SnGe₃(110) surface (space group Pmm2, orthorhombic) (10.6 Å thick hydrogen-passivated film) was studied in r²SCAN+D3(BJ)-ATM, where its γ (relative to bulk and molecular H₂) equals 0.509 J/m^2.
Within LDA, a substitutional K impurity at the Y site (15-fold site) in Mn5Si3-type Y₅Si₃ (1 out of 20) (remark: doubtful: it includes the strain energy of another functional's geometry) is found to have an energy of substitution of 2.6 eV.
Within HSE06, TiPtSO₃ (space group Cm, monoclinic) is found to have a DOS within ~0.4 eV of EF of 0.139 states/eV per atom.
Within PBEsol+DMFT, NbW₄(100) surface (space group C2/m, monoclinic) (film thickness 6.5 Å) is found to have a largest local d moment surviving at long times in the paramagnet of 0.040 μ_B, a max. d-shell μ_inst of 1.684 μ_B and a m*/m_band of 1.006.
Rh₈Pd (space group I4/mmm, tetragonal) was studied in PET-OMat-S (machine-learned potential), where its C44 equals 153.0 GPa, its ν_VRH equals 0.271, its polycrystalline P-wave velocity equals 5.772 km/s, its transverse acoustic velocity vT in polycrystalline form equals 3.237 km/s and its elastic-constant Debye temperature TD equals 443.2 K.
Within r2SCAN, Ta substituting for V (site 3 of 3) in V10Si6C (space group P-31m) (1 in 20) is found to have an energy of substitution of -0.2 eV.
Within PBEsol, K₂Rh₂SeS₃ (space group Cm, monoclinic) is found to have a polycrystalline P-wave velocity of 4.958 km/s, a transverse acoustic velocity vT in polycrystalline form of 2.747 km/s and an elastic-constant Debye temperature TD of 333.4 K.
Within BEEF-vdW, the (110) surface of InSn (space group I41/amd) (8.6 Å film) (remark: doubtful: it includes the strain energy of another functional's geometry) is found to have a surface formation energy of 0.4 J/m^2.